First-principles data

With SevenNet-l3i5 (machine-learned potential), we obtain for rhombohedral Hf3TiC4 [R-3m] a shear modulus (Hill average) of 174.8 GPa, a Young's modulus (Hill average) of 423.0 GPa, an elastic constant C11 of 476.8 GPa, an elastic constant C12 of 126.9 GPa, an elastic constant C13 of 136.6 GPa and an elastic constant C33 of 434.3 GPa.
With PET-OMat-S (machine-learned potential), we obtain for monoclinic HfZrN2 [C2/m] a shear modulus (Hill average) of 132.1 GPa, a Young's modulus (Hill average) of 335.8 GPa and a Poisson's ratio (Hill average) of 0.272.